formula & space group & case & functional & remark & result \\
\hline
anatase TiO$_{2}$ & - & Ce substituting for Ti & r²SCAN & - & distance from the Ce atom to its nearest neighbour, O (charge +3) 2.05 Å; displacement of the Ce atom from the lattice site (charge +3) 0.15 Å; distance from the Ce atom to its nearest neighbour, O (charge +2) 2.08 Å; displacement of the Ce atom from the lattice site (charge +2) 0.15 Å \\
Mg-doped antipolar orthorhombic Pbca HfO$_{2}$ with 3.12% Mg on the cation sites and 1.56% charge-compensating O vacancies on the O sites & - & zero external stress, random alloy modelled by one Hf$_{31}$MgO$_{63}$ SQS & GGA-PBEsol & not checked against measurements & energy relative to the polar Pca21 phase -13.5 meV per formula unit \\
wurtzite ZnO & P63mc & vacancy of Zn, net spin 1 μB at charge -1 and 0 μB at charge -2 & HSE06 & - & mass-weighted displacement ΔQ between the charge states (-1/-2) 2.41 amu^½ Å; largest displacement of an atom between the charge states (-1/-2) 0.15 Å \\
bixbyite In2O3 & Ia-3 & vacancy of In, on the In site with 6 O neighbours at a mean 2.18 Å, net spin 1 μB at charge -2 and 0 μB at charge -3, in a metastable form at charge -2 & HISS & one charge is never the lowest (negative U); such values missed their lab check & relaxation energy (charge -2, from the geometry of charge -3) 1.25 eV; Huang Rhys factor (charge -2, from the geometry of charge -3) 38; effective phonon energy (charge -2, along the -2/-3 configuration coordinate) 29 meV; relaxation energy (charge -3, from the geometry of charge -2) 1.34 eV; Huang Rhys factor (charge -3, from the geometry of charge -2) 37; effective phonon energy (charge -3, along the -2/-3 configuration coordinate) 33 meV \\
gas-phase dissociation NbO(OMe)⁻ → Nb(OMe) + O⁻ & - & - & ωB97M-V//ωB97X-D3(BJ) & not checked against measurements; a ground state's spin is unsure & dissociation energy at 0 K 6.99 eV \\
Pd in place of one Ir atom in the top plane of the Ir(111) surface & - & - & rev-vdW-DF2 & this method missed its lab check on pure metals & substitution energy (Pd taken from solid Pd, Ir returned to solid Ir) -0.19 eV; segregation energy (from the like site 4.4 Å deep, negative if this site is favored) -0.58 eV \\
hydrogen-transfer step HCOOH* + Me-amd* → HCOO* + HMe-amd* over Ru(10$\bar{1}$1) & - & HMe-amd: N,N'-dimethylacetamidine, Me-amd: N,N'-dimethylacetamidinate & harmonic transition-state theory on RPBE//rev-vdW-DF2 & - & log10 of the forward rate constant in s⁻¹ (200 °C, per site at unit coverages) 7.4; log10 of the forward rate constant in s⁻¹ (300 °C, per site at unit coverages) 8.4; log10 of the forward rate constant in s⁻¹ (400 °C, per site at unit coverages) 9.0; log10 of the backward rate constant in s⁻¹ (300 °C, per site at unit coverages) -0.1 \\
methylated amorphous SiO$_{2}$ with 2.8 Si-CH$_{3}$/nm² and 1.4 OH/nm² (model of SiOCH) & - & reaction C3H9Si* + H2O → C3H10OSi + H* at a full inhibitor layer of (dimethylamino)trimethylsilane (bound by SiMe3(NMe2) + H* → SiC3H9* + C2H7N; 0.7 per nm²), supercell area 1.45 nm², p$_{gas}$ = 10 Pa & transition-state theory on HSE06-D3(BJ)//r2SCAN+rVV10 & r2SCAN+rVV10 missed its lab check on layers' densities and losses; one patch of a glass that a learned potential made; the slab may have a lower form & Arrhenius activation energy of the reaction from the adsorbed state (250 °C) 1.48 eV; log10 of the rate constant of the reaction from the adsorbed state in s⁻¹ (250 °C) -4.5; log10 of the reverse rate constant in s⁻¹ (250 °C) -3.7; Arrhenius activation energy of desorption of the gaseous product (250 °C) 0.89 eV; log10 of the rate constant of desorption of the gaseous product in s⁻¹ (250 °C) 9.0; log10 of the reaction probability per collision (250 °C) -17.1 \\
monoclinic HfO2(010) between W(110) electrodes & - & O atom (bonded to 3 Hf at 2.03 to 2.15 Å; 4.4 Å into the monoclinic HfO2(010) from the electrode's outer plane) in a stack & LAK ΔSCF on r2SCAN geometries & atoms' shifts narrowly missed their lab check; one small model of the interface; the oxide's binding energies are probably too high & core-level O 1s binding energy (from the Fermi level, calibrated to one measured line) 530.88 eV \\
CH$_{3}$C(CH$_{2}$)(CH$_{3}$)N(ads) → CH$_{3}$C(CH$_{2}$)CH$_{3}$(ads) + N(ads) on tetragonal MoSi$_{2}$(110) (Mo/Si termination) & - & - & harmonic transition-state theory on rev-vdW-DF2 & this method missed its lab check on barriers & log10 of the forward rate constant in s⁻¹ (200 °C) 7.8; log10 of the forward rate constant in s⁻¹ (300 °C) 8.8; log10 of the forward rate constant in s⁻¹ (400 °C) 9.5; log10 of the backward rate constant in s⁻¹ (300 °C, per site at unit coverages) 5.7 \\
Si(001)-2×1 with adsorbed H on all spectator sites & - & band of the antisymmetric Ge-H stretch of GeH3 bonded to Ge (4 modes per cell) at the reacting site after the step Ge2H6(g) → GeH3* + GeH3* (at neighbouring atoms of two dimers in one row (bare Ge and bare Ge)), cell area 2.4 nm² & r2SCAN+rVV10 & the product may have lower forms & harmonic wavenumber (intensity-weighted mean) 2141 cm-1; anharmonic wavenumber (Morse estimate) 2063 cm-1; harmonic wavenumber with D in place of H 1526 cm-1 \\
neutral Br atom interacting with a neutral In atom in vacuum & - & lowest electronic state found, unrestricted calculation & scalar-relativistic r2SCAN & - & net number of unpaired spins (0.3 Å apart) 2; net number of unpaired spins (0.35 Å apart) 0.00; net number of unpaired spins (0.4 Å apart) 2; net number of unpaired spins (0.45 Å apart) 2; net number of unpaired spins (0.6 Å apart) 2; net number of unpaired spins (0.7 Å apart) 0.00 \\
surface decomposition of Al(CH$_{3}$)$_{2}$Cl* to Al(CH$_{3}$)$_{2}$* + Cl* on the Al termination of Al$_{3}$Ta(110) & - & - & optB88-vdW//rev-vdW-DF2 & the same calculation in rev-vdW-DF2 missed its lab check; the saddle is mainly another motion than the bond's breaking & activation barrier from the adsorbed reactant 0.59 eV; energy of the transition state relative to the gas-phase reactant -0.89 eV \\
wurtzite AlN & P63mc & Bi on Al's site, neutral & HSE06 (partly with r2SCAN force constants) + T-matrix & not checked against measurements & resonant phonon-scattering frequency 2.3 THz \\
gas-phase ion-pair dissociation e⁻ + CHFCl$_{2}$ → CHFCl⁺ + Cl⁻ + e⁻ & - & - & B2GP-PLYP-D3(BJ)//ωB97X-D3(BJ) & not checked against measurements & thermochemical threshold energy at 0 K 8.22 eV \\
bare Cu(111) surface & - & N atom (bonded to 2 H and C, and to Cu of the surface; one of 2 alike) of intact adsorbed ethylenediamine, coverage 1.14 × 10¹⁴ cm⁻² & r2SCAN ΔSCF on r2SCAN+rVV10 geometries & its lab check passed, but had no case like this & core-level N 1s binding energy (from the Fermi level, calibrated to one measured line) 399.94 eV \\
elementary step MoO$_{2}$I$_{2}$* + B* → MoO$_{2}$I* + BI* on Mo(321) & - & - & rev-vdW-DF2 & this method missed its lab check; only an estimate, as no saddle converged; the top lies below the separated reactants or products & activation barrier from the separately adsorbed reactants 0.49 eV \\
ZrSiO4 & I41/amd & interstitial Mg, in the lowest form on its migration path & r²SCAN & not checked against measurements & lowest principal value of the elastic dipole (positive if it expands the crystal) (charge +2, Fermi level at the valence band top) 5.5 eV; middle principal value of the elastic dipole (positive if it expands the crystal) (charge +2, Fermi level at the valence band top) 9.9 eV; highest principal value of the elastic dipole (positive if it expands the crystal) (charge +2, Fermi level at the valence band top) 17.8 eV \\
Al SIA diffusion along the Σ3(111)[1$\bar{1}$0] STGB of CsCl-type NiAl & - & - & GGA-PBEsol & not checked against measurements; the defect's lowest form includes an antisite, and might come apart & migration barrier (along [1-10]) 1.42 eV; migration barrier (along [11-2]) 1.42 eV; migration barrier in the easiest direction minus the bulk's 1.09 eV; migration barrier in the easiest direction minus the bulk's, plus the segregation energy -2.99 eV \\
α-Al2O3 & R-3c & Cd on Al's site, charge -1, no free-carrier scattering, 1e20 defects/cm³ & HSE06 (partly with r2SCAN force constants) + T-matrix and Boltzmann transport & the same calculation in r2SCAN missed its lab check on dopants that give free carriers; the defect's scattering is probably a little low & mean phonon-defect scattering rate from the force-constant change alone (2 THz) 0.39 ns⁻¹; mean phonon-defect scattering rate from the force-constant change alone (3 THz) 2.1 ns⁻¹; mean phonon-defect scattering rate from the force-constant change alone (4 THz) 7.7 ns⁻¹; mean phonon-defect scattering rate from the force-constant change alone (6 THz) 92 ns⁻¹; mean phonon-defect scattering rate from the force-constant change alone (8 THz) 110 ns⁻¹; mean phonon-defect scattering rate from the force-constant change alone (12 THz) 150 ns⁻¹ \\
YAu2Si2 & I4/mmm & - & r2SCAN with spin–orbit coupling & not checked against measurements & Fermi surface area summed over both spins 17.4 Å⁻²; mean Fermi velocity 8.55 ×10⁵ m/s; density of states at the Fermi level 0.251 states/(eV atom) \\
the reaction cyclo[CH(SiI2)CHCHCHCH]* → cyclo[CH(SiI)CHCHCHCH]* + I* on Ni-terminated δ-Ni2Si(100) (axes b < a < c) & - & - & harmonic transition-state theory on RPBE//rev-vdW-DF2 & - & log10 of the forward rate constant in s⁻¹ (200 °C) 11.5; log10 of the forward rate constant in s⁻¹ (300 °C) 11.6; log10 of the forward rate constant in s⁻¹ (400 °C) 11.7; log10 of the backward rate constant in s⁻¹ (300 °C, per site at unit coverages) 8.7 \\
bare, unpassivated amorphous InGaZnO$_{4}$ & - & N atom (bonded to 2 C and Sn, and to In of the surface) of intact adsorbed Sn(NMe2)4, coverage 0.86 × 10¹⁴ cm⁻² & PBEsol ΔSCF on r2SCAN+rVV10 geometries & its lab check passed, but had no case like this; one small patch, and a learned potential made the glass & core-level N 1s binding energy (from the vacuum level of the adsorbate-free surface, calibrated to one measured line) 404.08 eV \\
4H-SiC & - & Sc substituting for Si adjacent to interstitial C, 4H polytype, charge -2, Cs symmetry, local vibrational mode: the 2nd highest of 3, mainly a stretch of Si-C & RPBE at r2SCAN's lattice & - & harmonic wavenumber 1019 cm-1 \\